DFT results

formula  space group  system  method  computed VBM–CBM gap [eV]  lab value
BaPd2CSe  P4mm  +2% biaxial strain in the (100) plane, other dimensions held  DFT (PBEsol)  0.00  -
tetragonal ZrO2  -  +3% strain along [001], no Poisson relaxation  HSE06@PBE  6.17  unstrained ZrO2 (tetragonal, P42/nmc): band gap 5.8 eV
Ga4TeSe2S  P3m1  (0001)-plane biaxial strain: -4.5%  GW (G0W0@PBE)  0.82  -
Al4PAs3  Amm2  -  PBEsol+SOC  1.13  -